Computed values

According to HISS, an O vacancy with added H near the interface of Al2O3 on As-terminated GaAs(001) (1.8 Å into the amorphous Al2O3 from interface 1, the upper As-terminated (001) face of GaAs against Al2O3) (remark: one site in one model; shallow levels aren't counted) has a lowest-energy charge state with the Fermi level at the GaAs valence band edge of 1 e and a stable charge state at the CBM of GaAs of -1 e.
According to HSE06, an As vacancy near the interface of HfO2 on GaAs(110) (5.0 Å into the GaAs from interface 1, the upper (110) face of GaAs against HfO2, at a site bonded to 4 Ga) (remark: one site in one model; shallow levels aren't counted; the defect moves or rebonds away from this site) has a lowest-energy charge state with the Fermi level at the GaAs valence band edge of 1 e and a stable charge state at the CBM of GaAs of -3 e.